Relaxed structures from a DFT study of an As vacancy near the interface of HfO2 on GaAs(110)

They can include metastable forms and reference structures, such as a clean host or a free molecule. Learned potentials proposed many of the starting structures, and made any amorphous part.

A periodic cell (As47Ga48H4Hf39O78, charge -3), relaxed in r2SCAN:
216
Lattice="11.3358 0 0 0 12.0234 0 -0.0142 0.5917 27.5038" pbc="T T T"
As 7.048 0.135 0.015
Ga 8.215 2.297 0.098
As 1.235 0.123 0.307
As 6.886 4.392 0.275
As 1.308 4.063 0.436
Ga 2.821 2.07 0.457
Ga 8.692 10.389 0.491
Ga 8.505 6.172 0.633
Ga 2.651 10.168 0.575
As 1.271 8.099 0.711
As 7.331 8.329 0.664
Ga 2.618 6.051 0.793
Ga 5.839 0.206 2.234
As 9.804 2.196 2.221
Ga 0.008 0.244 2.424
As 4.279 2.136 2.446
Ga 5.656 4.189 2.428
As 4.295 10.254 2.387
Ga 11.314 4.098 2.502
As 4.298 6.218 2.516
Ga 5.69 8.249 2.534
As 9.938 6.148 2.581
As 9.944 10.262 2.575
Ga 11.249 8.21 2.717
As 7.059 0.186 4.393
Ga 8.514 2.172 4.363
As 7.062 4.158 4.444
Ga 2.847 10.248 4.438
As 1.407 0.224 4.456
Ga 2.898 2.179 4.497
As 1.432 4.163 4.485
Ga 2.841 6.188 4.531
As 7.081 8.203 4.537
Ga 8.48 10.23 4.549
Ga 8.469 6.163 4.553
As 1.443 8.215 4.587
Ga 5.653 0.188 6.432
As 9.906 2.194 6.411
Ga 11.331 0.198 6.51
As 4.235 2.187 6.536
Ga 5.663 4.183 6.491
As 4.241 6.183 6.535
As 9.915 6.18 6.522
Ga 5.639 8.205 6.538
As 4.218 10.215 6.468
As 9.911 10.204 6.541
Ga 0.037 4.181 6.558
Ga -0.004 8.193 6.596
As 7.07 0.18 8.424
As 1.384 0.192 8.536
Ga 2.767 2.231 8.546
Ga 8.513 2.191 8.477
As 7.084 4.189 8.478
Ga 8.495 6.203 8.549
As 7.041 8.198 8.543
Ga 2.778 10.195 8.5
As 1.338 4.203 8.628
Ga 2.852 6.132 8.603
As 1.417 8.152 8.572
Ga 8.495 10.19 8.581
As 9.995 2.301 10.427
Ga 5.577 4.254 10.438
Ga 5.59 12.188 10.396
As 4.204 2.214 10.537
As 9.924 6.129 10.511
Ga 5.53 8.114 10.523
As 4.165 10.18 10.507
Ga 11.31 0.257 10.602
Ga 0.016 8.114 10.631
As 9.997 10.175 10.556
As 4.081 6.141 10.71
Ga 0.278 4.242 11.057
As 7.227 12.159 12.222
Ga 8.492 2.236 12.336
As 7.013 4.164 12.434
Ga 8.382 6.177 12.394
As 6.991 8.188 12.499
Ga 8.526 10.097 12.514
Ga 2.64 10.159 12.497
As 1.465 0.356 12.61
As 1.5 7.932 12.594
Ga 2.978 2.485 12.704
Ga 2.675 5.07 13.374
Ga 5.625 12.022 13.935
Ga 11.179 8.219 14.337
As 9.804 2.214 14.404
As 4.068 10.191 14.436
As 9.633 6.244 14.495
Ga 5.627 8.261 14.542
Ga 11.174 12.25 14.467
Ga 5.783 4.092 14.558
As 4.41 2.023 14.651
Ga 11.049 4.267 14.682
As 9.803 10.219 14.664
O 1.372 5.218 14.908
As 4.439 6.11 14.949
O 6.446 11.577 15.597
H 6.527 8.511 15.802
O 7.093 4.074 15.979
H 11.251 3.789 16.322
O 0.472 8.047 16.259
O 0.219 0.62 16.402
Hf 1.653 6.307 16.619
Hf 4.407 11.89 16.64
Hf 8.364 5.537 16.763
Hf 10.417 2.279 17.244
O 8.689 7.933 17.22
Hf 10.283 9.062 17.291
Hf 7.288 11.585 17.336
O 5.882 1.132 17.495
O 3.14 1.163 17.507
O 8.519 1.247 17.518
O 8.993 3.746 17.492
O 2.877 4.883 17.543
O 6.594 6.256 17.466
O 2.752 10.731 17.488
Hf 6.972 2.813 17.617
O 3.184 7.471 17.588
O 5.113 3.771 17.839
O 5.404 10.477 17.849
O 9.023 10.629 17.827
O 0.311 5.681 17.877
Hf 4.643 5.915 17.867
Hf 1.325 12.215 18.025
O 1.126 2.467 18.138
Hf 3.21 3.034 18.325
Hf 3.709 9.276 18.47
O 8.8 5.989 18.745
O 0.082 10.486 18.692
Hf 7.457 7.576 18.89
O 10.806 1.049 18.984
O 10.693 7.965 19.03
O 5.263 7.753 19.171
O 7.329 11.823 19.464
Hf 9.409 11.761 19.529
Hf 10.646 5.889 19.566
O 7.17 3.21 19.662
O 10.54 3.675 19.778
O 2.16 9.058 19.857
O 7.659 9.271 19.877
O 1.917 0.68 19.987
O 4.327 2.161 20.041
O 2.255 3.807 19.988
O 4.888 5.226 19.964
O 4.174 10.402 20.208
Hf 0.718 2.459 20.342
Hf 0.169 9.192 20.351
Hf 6.279 10.53 20.557
O 7.246 6.83 20.789
O 9.004 1.333 20.909
Hf 5.534 3.472 20.924
Hf 8.822 3.48 20.884
O 0.683 6.392 21.028
O 10.136 10.67 21.067
Hf 3.484 0.597 21.215
O 9.408 5.394 21.206
Hf 5.26 6.822 21.182
Hf 2.299 5.176 21.538
O 3.296 7.089 21.454
O 5.431 12.137 21.575
O 10.069 8.106 21.666
Hf 3.132 9.185 21.726
O 5.291 8.855 21.836
O 0.193 1.314 22.037
O 0.968 3.705 22.103
O 7.236 4.362 22.092
O 4.107 4.27 22.244
O 1.15 8.948 22.229
O 7.536 10.888 22.294
Hf 8.177 6.296 22.545
O 2.924 1.854 22.606
O 3.072 11.075 22.572
O 5.95 2.336 22.694
Hf 9.198 9.624 22.705
Hf 9.699 0.935 22.799
O 9.346 3.034 22.815
Hf 0.205 7.272 23.033
O 5.867 6.527 23.135
O 7.746 8.302 23.298
O 1.792 5.923 23.367
Hf 6.282 12.287 23.358
O 9.996 6.091 23.607
Hf 0.989 2.421 23.703
O 10.04 11.181 23.77
Hf 5.806 8.662 23.864
O 3.54 8.835 23.935
O 7.936 1.161 23.997
Hf 4.242 3.052 23.951
Hf 7.608 3.203 23.956
O 10.242 8.635 24.166
O 5.556 10.618 24.272
O 4.628 0.973 24.494
O 7.82 5.346 24.453
Hf 3.444 11.41 24.549
O 10.737 1.477 24.569
O 1.733 12.449 24.666
O 2.44 3.233 24.831
O 4.017 5.064 24.782
O 0.194 4.253 24.878
O 5.942 3.555 24.994
Hf 5.835 5.707 25.156
O 0.875 7.305 25.15
Hf 2.036 5.272 25.267
O 0.947 9.899 25.324
Hf 9.822 5.109 25.356
Hf 11.3 11.701 25.375
O 5.716 7.643 25.529
Hf 2.541 8.564 25.648
O 8.82 3.394 25.765
Hf 10.717 8.601 26.064
O 3.414 10.336 26.303
O 3.104 6.8 26.412
O 9.733 6.803 26.556
O 9.997 10.461 26.585
H 3.868 2.636 26.81
H 6.414 8.883 26.973

A periodic cell (As47Ga48H4Hf39O78, charge -3), relaxed in r2SCAN:
216
Lattice="11.3358 0 0 0 12.0234 0 -0.0142 0.5917 27.5038" pbc="T T T"
As 7.045 0.118 0.01
Ga 8.202 2.287 0.093
As 1.238 0.112 0.315
As 6.879 4.385 0.283
As 1.32 4.05 0.432
Ga 2.824 2.054 0.452
Ga 8.691 10.379 0.492
Ga 8.501 6.162 0.637
Ga 2.654 10.16 0.578
As 1.277 8.091 0.723
As 7.33 8.317 0.669
Ga 2.619 6.043 0.8
Ga 5.843 0.179 2.223
As 9.799 2.173 2.212
Ga 0.006 0.222 2.423
As 4.287 2.111 2.435
Ga 5.656 4.17 2.428
As 4.298 10.234 2.387
Ga 11.307 4.077 2.467
As 4.302 6.199 2.522
Ga 5.691 8.229 2.535
As 9.94 6.13 2.578
As 9.945 10.239 2.577
Ga 11.25 8.191 2.718
Ga 8.505 2.139 4.344
As 7.065 0.148 4.377
As 1.446 4.131 4.424
As 7.064 4.133 4.443
Ga 2.855 10.217 4.435
As 1.41 0.19 4.452
Ga 2.906 2.139 4.476
Ga 8.467 6.139 4.541
Ga 2.845 6.164 4.53
As 7.082 8.175 4.539
Ga 8.488 10.197 4.548
As 1.45 8.186 4.583
Ga 5.662 0.137 6.408
As 9.897 2.147 6.388
Ga 0.008 4.138 6.424
Ga -0.003 0.154 6.501
As 4.254 2.141 6.502
Ga 5.666 4.148 6.486
As 4.242 6.148 6.543
As 9.922 6.154 6.503
Ga 5.652 8.164 6.546
As 4.227 10.172 6.464
As 9.919 10.152 6.539
Ga 0.019 8.159 6.591
Ga 8.467 2.132 8.429
As 1.403 4.138 8.404
As 7.098 12.123 8.378
Ga 2.827 2.137 8.524
As 7.08 4.155 8.476
Ga 8.503 6.159 8.53
Ga 2.815 10.173 8.513
As 1.385 12.172 8.522
Ga 2.841 6.12 8.604
As 1.428 8.138 8.581
As 7.023 8.132 8.574
Ga 8.508 10.122 8.58
As 9.867 2.146 10.421
Ga 11.311 4.095 10.392
Ga 5.689 12.144 10.385
As 4.27 2.101 10.494
Ga 5.601 4.149 10.464
As 9.925 6.138 10.513
As 4.191 10.175 10.521
Ga 5.489 8.087 10.58
As 9.98 10.133 10.564
Ga 0.008 12.217 10.607
As 4.054 6.029 10.731
Ga 0.06 8.123 10.663
H 1.019 3.849 11.53
As 7.297 12.199 12.265
Ga 8.369 6.195 12.441
Ga 8.579 2.3 12.536
As 7.019 4.166 12.476
As 6.963 8.188 12.521
Ga 2.623 10.223 12.5
As 1.496 0.383 12.581
Ga 2.999 2.495 12.625
As 1.528 8.025 12.613
Ga 8.524 10.103 12.556
Ga 2.592 5.069 12.96
Ga 0.263 4.729 13.937
Ga 5.643 12.009 13.932
Ga 11.169 8.306 14.342
Ga 11.182 0.353 14.438
As 10.198 2.567 14.389
As 9.716 6.298 14.435
As 4.067 10.206 14.434
Ga 5.509 8.171 14.542
As 4.409 1.989 14.613
Ga 5.713 4.112 14.578
As 9.817 10.327 14.674
As 4.24 6.044 14.875
O 1.07 4.971 15.595
O 6.457 11.578 15.609
H 6.426 8.417 15.794
O 7.097 4.141 15.972
O 0.419 8.071 16.311
O 0.198 0.626 16.415
Hf 4.406 11.955 16.624
Hf 8.393 5.615 16.722
Hf 1.57 6.309 16.812
Hf 10.402 2.302 17.243
O 8.687 7.961 17.207
Hf 10.273 9.105 17.304
Hf 7.294 11.648 17.34
O 9.127 3.852 17.387
O 6.598 6.309 17.441
O 3.127 1.224 17.498
O 5.902 1.201 17.472
O 8.542 1.342 17.459
O 2.753 10.788 17.488
Hf 6.962 2.888 17.596
O 3.27 7.558 17.586
O 2.896 4.983 17.747
O 5.104 3.793 17.823
O 9.029 10.7 17.83
Hf 4.653 5.988 17.878
O 5.417 10.548 17.878
Hf 1.319 12.255 18.018
O 1.07 2.541 18.11
O 0.321 5.674 18.147
Hf 3.204 3.082 18.353
Hf 3.719 9.338 18.463
O 0.083 10.521 18.722
O 8.759 6.01 18.75
Hf 7.455 7.607 18.893
O 10.782 1.071 18.989
O 10.633 8.025 19.07
O 5.292 7.795 19.206
O 7.342 11.882 19.466
O 7.183 3.25 19.646
Hf 9.415 11.767 19.566
Hf 10.559 5.979 19.686
O 10.491 3.696 19.837
O 2.159 9.083 19.859
O 7.675 9.322 19.86
O 1.909 0.738 19.977
O 4.336 2.186 20.042
O 2.25 3.789 20.037
O 4.933 5.256 19.964
O 4.167 10.438 20.221
Hf 0.685 2.494 20.355
Hf 0.174 9.227 20.37
Hf 6.277 10.566 20.533
O 7.261 6.887 20.821
O 8.992 1.34 20.944
Hf 5.537 3.504 20.925
Hf 8.8 3.476 20.92
O 0.67 6.433 21.101
O 10.147 10.689 21.103
Hf 3.477 0.625 21.208
Hf 5.268 6.854 21.183
O 9.368 5.389 21.282
O 3.298 7.104 21.454
Hf 2.283 5.197 21.553
O 5.428 12.163 21.567
O 10.056 8.117 21.686
Hf 3.131 9.206 21.725
O 5.287 8.886 21.849
O 0.179 1.335 22.05
O 0.946 3.732 22.129
O 7.205 4.375 22.116
O 4.102 4.286 22.24
O 1.149 8.973 22.248
O 7.533 10.905 22.288
O 2.913 1.872 22.609
Hf 8.148 6.32 22.589
O 3.069 11.099 22.57
O 5.944 2.347 22.703
Hf 9.189 9.639 22.724
Hf 9.689 0.95 22.831
O 9.33 3.043 22.857
O 5.866 6.549 23.15
Hf 0.202 7.294 23.056
O 7.738 8.329 23.341
O 1.798 5.943 23.388
Hf 6.273 12.298 23.353
O 9.98 6.124 23.643
Hf 0.983 2.433 23.71
O 10.028 11.193 23.796
Hf 4.232 3.062 23.945
Hf 5.794 8.682 23.876
O 3.531 8.863 23.943
O 7.919 1.167 24.019
Hf 7.584 3.209 23.975
O 10.239 8.658 24.188
O 5.554 10.636 24.283
O 4.617 0.982 24.491
O 7.802 5.35 24.482
Hf 3.441 11.413 24.549
O 10.739 1.486 24.592
O 1.73 12.449 24.675
O 2.436 3.24 24.842
O 4.007 5.075 24.776
O 0.188 4.264 24.888
O 5.92 3.563 25.013
Hf 5.816 5.721 25.167
O 0.873 7.314 25.174
Hf 2.032 5.277 25.275
O 0.95 9.901 25.346
Hf 9.814 5.111 25.367
Hf 11.302 11.705 25.388
O 5.687 7.657 25.542
Hf 2.545 8.569 25.659
O 8.81 3.393 25.783
Hf 10.718 8.601 26.079
O 3.417 10.339 26.313
O 3.106 6.8 26.425
O 9.733 6.8 26.573
O 10 10.462 26.604
H 3.868 2.614 26.805
H 6.41 8.861 26.98

A periodic cell (As47Ga48H4Hf39O78, charge +1), relaxed in HSE06:
216
Lattice="11.3358 0 0 0 12.0234 0 -0.0142 0.5917 27.5038" pbc="T T T"
As 7.048 0.118 0.027
Ga 8.197 2.28 0.106
As 1.246 0.117 0.311
As 6.894 4.381 0.294
Ga 2.828 2.058 0.455
As 1.325 4.045 0.474
Ga 8.694 10.372 0.485
Ga 8.514 6.159 0.641
Ga 2.657 10.163 0.574
As 1.292 8.087 0.73
As 7.337 8.311 0.667
Ga 2.628 6.035 0.807
Ga 5.853 0.205 2.228
As 9.812 2.195 2.23
Ga 0.011 0.247 2.409
As 4.3 2.132 2.442
Ga 5.663 4.186 2.425
As 4.316 10.256 2.38
Ga 11.32 4.093 2.512
As 4.318 6.217 2.528
Ga 5.701 8.248 2.518
As 9.963 6.148 2.582
As 9.957 10.263 2.569
Ga 11.256 8.215 2.711
Ga 8.529 2.185 4.348
As 1.434 0.234 4.435
As 7.087 0.199 4.39
As 7.083 4.169 4.445
Ga 2.876 10.266 4.404
Ga 2.921 2.182 4.468
As 1.462 4.171 4.502
Ga 2.859 6.2 4.515
Ga 8.484 6.17 4.52
As 7.108 8.209 4.519
Ga 8.495 10.24 4.52
As 1.482 8.23 4.564
Ga 5.699 0.211 6.41
As 9.937 2.212 6.414
As 4.268 10.241 6.437
Ga 0.025 0.215 6.453
As 4.269 2.202 6.513
Ga 0.04 4.199 6.523
Ga 5.69 4.192 6.464
As 4.278 6.2 6.531
As 9.956 6.207 6.49
Ga 0.032 8.224 6.53
Ga 5.67 8.229 6.492
As 9.954 10.224 6.501
As 7.149 0.2 8.403
Ga 8.548 2.223 8.448
Ga 2.865 10.255 8.447
As 1.419 0.207 8.49
Ga 2.823 2.198 8.493
As 7.108 4.211 8.471
Ga 2.854 6.22 8.534
Ga 8.512 6.223 8.457
As 1.471 8.228 8.517
As 7.108 8.237 8.482
Ga 8.57 10.219 8.52
As 1.434 4.224 8.607
Ga 5.757 12.219 10.395
Ga 0.053 0.229 10.53
As 4.296 2.204 10.461
As 9.96 2.221 10.5
Ga 5.716 4.205 10.49
As 4.293 6.211 10.549
As 9.886 6.264 10.48
Ga 0.06 8.189 10.501
Ga 5.684 8.28 10.468
As 10.015 10.211 10.532
As 4.246 10.258 10.466
Ga 11.263 4.267 10.572
H 0.539 4.38 12.243
As 7.325 12.252 12.294
Ga 8.372 6.295 12.402
Ga 8.608 2.314 12.549
As 7.105 4.22 12.467
As 7.039 8.31 12.473
Ga 2.781 10.209 12.459
Ga 8.61 10.178 12.534
Ga 3.264 1.74 12.588
As 1.435 8.145 12.567
As 1.403 12.227 12.614
Ga 3.278 6.565 12.749
Ga 11.31 4.508 14.041
Ga 5.692 12.054 13.98
As 9.691 6.275 14.405
Ga 11.176 8.236 14.438
As 4.126 10.23 14.425
As 10.096 2.447 14.517
Ga 5.774 4.174 14.508
Ga 5.717 8.344 14.538
As 4.377 2.1 14.639
Ga 11.174 12.309 14.595
As 9.844 10.258 14.662
As 4.425 6.22 14.814
O 1.312 5.244 15.042
O 6.427 11.618 15.641
H 6.648 8.543 15.771
O 7.026 4.127 15.955
O 0.424 8.048 16.289
O 0.139 0.61 16.486
Hf 1.571 6.237 16.689
Hf 4.379 11.886 16.689
Hf 8.337 5.602 16.752
O 8.662 7.875 17.199
O 8.992 3.797 17.392
O 6.52 6.277 17.43
Hf 10.245 9.04 17.357
Hf 7.255 11.602 17.406
O 3.078 1.174 17.47
O 5.852 1.171 17.49
Hf 10.352 2.286 17.456
O 2.74 10.728 17.506
O 8.508 1.29 17.582
Hf 6.922 2.857 17.62
O 2.864 4.887 17.579
O 3.18 7.448 17.614
O 5.069 3.774 17.836
O 0.155 5.542 17.828
O 5.371 10.493 17.841
O 8.993 10.637 17.816
Hf 4.615 5.914 18.001
O 1.048 2.471 18.135
Hf 1.292 12.18 18.063
Hf 3.163 3.018 18.355
Hf 3.675 9.248 18.506
O 8.717 5.959 18.743
O 0.043 10.416 18.716
Hf 7.399 7.556 18.922
O 10.648 7.902 19.038
O 10.789 0.966 19.05
O 5.238 7.733 19.206
O 7.297 11.795 19.488
Hf 10.576 5.836 19.567
Hf 9.372 11.692 19.602
O 7.14 3.204 19.656
O 10.443 3.556 19.703
O 7.64 9.267 19.844
O 2.138 9.045 19.875
O 1.913 0.71 19.979
O 4.296 2.16 20.035
O 2.2 3.79 19.997
O 4.879 5.225 19.965
O 4.175 10.35 20.229
Hf 0.684 2.43 20.395
Hf 0.146 9.11 20.387
Hf 6.259 10.488 20.618
O 7.214 6.82 20.813
Hf 8.773 3.423 20.916
O 8.975 1.272 20.951
Hf 5.507 3.447 20.951
O 0.649 6.367 20.991
O 10.123 10.587 21.093
Hf 3.467 0.596 21.242
O 9.386 5.328 21.193
Hf 5.233 6.787 21.261
O 3.271 7.066 21.458
Hf 2.245 5.163 21.554
O 5.409 12.124 21.578
O 10.039 8.056 21.701
Hf 3.112 9.163 21.758
O 5.275 8.817 21.868
O 0.163 1.295 22.068
O 0.909 3.683 22.105
O 7.208 4.342 22.099
O 4.095 4.284 22.229
O 1.131 8.901 22.24
O 7.505 10.843 22.318
O 2.896 1.867 22.602
Hf 8.166 6.269 22.562
O 3.046 11.068 22.57
O 5.916 2.327 22.7
O 9.303 3.006 22.84
Hf 9.184 9.588 22.75
Hf 9.67 0.92 22.859
Hf 0.176 7.244 23.068
O 5.858 6.512 23.178
O 7.733 8.269 23.326
O 1.749 5.892 23.372
Hf 6.248 12.277 23.374
O 9.971 6.05 23.613
Hf 0.965 2.403 23.731
O 10.013 11.16 23.8
Hf 5.799 8.655 23.9
O 3.524 8.841 23.949
O 7.897 1.146 24.019
Hf 4.215 3.051 23.957
Hf 7.579 3.191 23.994
O 10.239 8.602 24.193
O 5.529 10.613 24.284
O 4.596 0.961 24.482
O 7.796 5.325 24.467
O 10.721 1.456 24.599
Hf 3.422 11.389 24.558
O 1.713 12.434 24.672
O 2.418 3.226 24.838
O 3.991 5.056 24.777
O 0.174 4.244 24.917
O 5.908 3.549 25.007
Hf 5.804 5.694 25.184
O 0.874 7.285 25.168
Hf 2.015 5.259 25.285
O 0.941 9.875 25.348
Hf 9.797 5.093 25.375
Hf 11.294 11.676 25.395
O 5.692 7.633 25.553
Hf 2.538 8.546 25.672
O 8.795 3.38 25.786
Hf 10.724 8.58 26.09
O 3.405 10.323 26.314
O 3.094 6.777 26.43
O 9.732 6.782 26.577
O 10 10.437 26.607
H 3.886 2.633 26.816
H 6.426 8.835 26.973

A periodic cell (As47Ga48H4Hf39O78, net moment 1 μB), relaxed in HSE06:
216
Lattice="11.3358 0 0 0 12.0234 0 -0.0142 0.5917 27.5038" pbc="T T T"
As 7.048 0.117 0.029
Ga 8.198 2.281 0.103
As 1.245 0.114 0.313
As 6.891 4.381 0.289
Ga 2.828 2.058 0.46
As 1.325 4.045 0.473
Ga 8.695 10.371 0.486
Ga 8.515 6.156 0.639
Ga 2.658 10.161 0.573
As 1.289 8.086 0.728
As 7.337 8.309 0.667
Ga 2.63 6.035 0.805
Ga 5.853 0.201 2.234
As 9.81 2.192 2.231
Ga 0.011 0.242 2.414
As 4.298 2.129 2.447
Ga 5.664 4.183 2.427
As 4.313 10.252 2.384
Ga 11.321 4.089 2.517
As 4.315 6.213 2.53
Ga 5.701 8.244 2.524
As 9.96 6.144 2.584
As 9.955 10.258 2.573
Ga 11.257 8.211 2.717
As 1.431 0.23 4.441
As 7.083 0.192 4.397
Ga 8.528 2.179 4.356
As 7.08 4.163 4.448
Ga 2.873 10.259 4.415
Ga 2.92 2.178 4.479
As 1.458 4.166 4.508
Ga 2.86 6.194 4.526
Ga 8.483 6.165 4.528
As 7.103 8.204 4.527
Ga 8.495 10.233 4.531
As 1.478 8.223 4.574
Ga 5.691 0.201 6.422
As 9.934 2.205 6.42
As 4.258 10.232 6.449
Ga 0.023 0.209 6.466
As 4.263 2.196 6.525
Ga 0.039 4.194 6.54
Ga 5.686 4.19 6.475
As 4.269 6.193 6.542
As 9.952 6.202 6.496
Ga 5.666 8.221 6.508
As 9.954 10.215 6.51
Ga 0.036 8.215 6.554
As 7.139 0.185 8.411
As 1.411 0.197 8.502
Ga 2.813 2.193 8.516
Ga 8.533 2.211 8.453
As 7.106 4.205 8.477
Ga 8.499 6.225 8.462
As 1.464 8.205 8.544
As 7.095 8.234 8.499
Ga 2.852 10.236 8.47
Ga 8.568 10.205 8.534
As 1.429 4.223 8.62
Ga 2.883 6.208 8.585
Ga 5.732 12.209 10.401
As 4.296 2.207 10.47
As 9.937 2.204 10.502
Ga 5.679 4.242 10.478
As 9.867 6.27 10.484
Ga 5.65 8.242 10.489
As 4.236 10.241 10.483
As 10.014 10.193 10.546
Ga 11.222 4.26 10.567
As 4.253 6.217 10.62
Ga 0.078 8.174 10.565
Ga 0.043 12.242 10.55
H 0.461 4.356 12.238
As 7.313 12.237 12.289
Ga 8.349 6.28 12.409
Ga 8.573 2.313 12.547
As 7.068 4.215 12.473
As 7.015 8.295 12.491
Ga 2.762 10.153 12.479
Ga 8.591 10.158 12.539
Ga 3.218 1.838 12.6
As 1.486 8.048 12.589
As 1.424 12.223 12.611
Ga 3.002 6.018 12.856
Ga 11.293 4.5 14.02
Ga 5.673 12.052 13.969
As 9.687 6.277 14.403
Ga 11.188 8.24 14.397
As 4.122 10.224 14.437
As 10.085 2.431 14.505
Ga 5.761 4.197 14.546
As 4.388 2.098 14.643
Ga 5.707 8.326 14.574
Ga 11.18 12.299 14.563
As 9.842 10.254 14.662
As 4.435 6.227 14.886
O 1.285 5.222 15.057
O 6.431 11.627 15.632
H 6.66 8.598 15.786
O 7.057 4.112 15.965
O 0.426 8.047 16.276
O 0.152 0.601 16.468
Hf 8.362 5.588 16.75
Hf 1.568 6.245 16.678
Hf 4.381 11.895 16.676
O 8.681 7.873 17.198
Hf 10.257 9.041 17.338
Hf 10.357 2.265 17.41
O 9.023 3.789 17.402
O 6.553 6.268 17.437
Hf 7.256 11.593 17.39
O 3.083 1.18 17.473
O 5.859 1.166 17.492
O 2.742 10.735 17.503
O 8.513 1.281 17.566
Hf 6.929 2.85 17.616
O 2.855 4.894 17.589
O 3.172 7.462 17.613
O 5.071 3.77 17.822
O 0.161 5.555 17.834
O 5.375 10.497 17.839
O 8.997 10.634 17.814
Hf 4.617 5.925 17.932
O 1.048 2.476 18.126
Hf 1.298 12.187 18.053
Hf 3.167 3.029 18.346
Hf 3.679 9.255 18.494
O 8.734 5.958 18.747
O 0.049 10.427 18.711
Hf 7.415 7.553 18.906
O 10.789 0.976 19.036
O 10.662 7.91 19.035
O 5.245 7.737 19.186
O 7.304 11.802 19.481
Hf 10.587 5.841 19.569
Hf 9.376 11.699 19.587
O 7.149 3.206 19.651
O 10.461 3.581 19.734
O 7.638 9.269 19.836
O 4.885 5.224 19.949
O 2.142 9.052 19.872
O 1.913 0.71 19.976
O 4.3 2.164 20.032
O 2.205 3.79 19.996
O 4.174 10.361 20.221
Hf 0.687 2.436 20.386
Hf 0.15 9.124 20.378
Hf 6.262 10.494 20.6
O 7.221 6.828 20.805
O 8.981 1.281 20.945
Hf 8.78 3.432 20.911
Hf 5.51 3.459 20.935
O 0.654 6.368 21.002
O 10.124 10.599 21.087
Hf 3.472 0.597 21.23
O 9.384 5.341 21.199
Hf 5.236 6.794 21.225
O 3.276 7.069 21.455
Hf 2.255 5.164 21.55
O 5.414 12.127 21.57
O 10.045 8.067 21.694
Hf 3.114 9.168 21.748
O 5.275 8.825 21.855
O 0.168 1.297 22.062
O 0.924 3.683 22.108
O 7.209 4.344 22.095
O 4.096 4.279 22.226
O 1.134 8.907 22.236
O 7.508 10.848 22.308
O 2.902 1.861 22.601
Hf 8.162 6.274 22.556
O 3.05 11.071 22.563
O 5.922 2.329 22.697
Hf 9.187 9.595 22.74
Hf 9.675 0.925 22.848
O 9.308 3.011 22.837
Hf 0.179 7.247 23.058
O 5.858 6.517 23.158
O 7.735 8.276 23.32
O 1.755 5.897 23.371
Hf 6.253 12.279 23.364
O 9.971 6.06 23.612
Hf 0.976 2.398 23.723
O 10.017 11.164 23.793
Hf 4.22 3.049 23.949
Hf 5.8 8.655 23.883
O 3.524 8.85 23.946
O 7.902 1.147 24.012
Hf 7.579 3.192 23.983
O 10.239 8.608 24.186
O 5.534 10.613 24.275
O 4.602 0.96 24.478
O 7.796 5.326 24.46
O 10.727 1.458 24.593
Hf 3.429 11.386 24.55
O 1.717 12.43 24.668
O 2.423 3.225 24.835
O 3.993 5.058 24.769
O 0.177 4.249 24.915
O 5.91 3.55 25.002
Hf 5.806 5.697 25.168
O 0.874 7.289 25.163
Hf 2.017 5.259 25.28
O 0.941 9.877 25.346
Hf 9.798 5.095 25.368
Hf 11.296 11.678 25.39
O 5.693 7.634 25.54
Hf 2.538 8.548 25.668
O 8.795 3.382 25.782
Hf 10.723 8.58 26.083
O 3.405 10.324 26.311
O 3.095 6.778 26.426
O 9.732 6.782 26.572
O 9.999 10.439 26.602
H 3.883 2.634 26.818
H 6.423 8.835 26.974
